Cl-adsorbed Ag(111) (θ = 20.8 Cl/nm², initially adsorbate-free surface), 0.86 nm² surface cell
functional: r2SCAN+rVV10
remark: a rebuilt layer, which a real surface needn't reach; from a provisional projection
⟨ICOHP⟩ of Cl–Ag bonds for an added Cl atom bound to 5 Ag with at least one of them over 0.6 Å higher than itself: -0.65 eV
Cl–Ag bond order ⟨ICOBI⟩ for added Cl with 5-fold Ag coordination and at least one bonded Ag more than 0.6 Å above it: 0.10